DFT results

Compound & Symmetry & System & Functional & Result \\
\hline
WAlGe & I4mm & - & SCAN & density of states within about 0.2 eV of the Fermi level 0.474 states/eV per atom; mean Fermi velocity 3.859 10⁵ m/s \\
NbRu4Ge3 & I4/mmm & - & SCAN & density of states within about 0.2 eV of the Fermi level 0.824 states/eV per atom \\
Mo4Co3Pt3 & P3m1 & - & DFT (r2SCAN) & density of states within about 0.2 eV of the Fermi level 0.801 states/eV per atom; spin polarisation near the Fermi level -20.34 %; largest spin moment on one atom 2.088 μB \\
Mg4RhPd2Ag & R-3m & (11-20) biaxial strain, ε_∥ = +3%, ε_⊥ = 0 & vdW-DF2 & density of states within about 0.2 eV of the Fermi level 0.423 states/eV per atom \\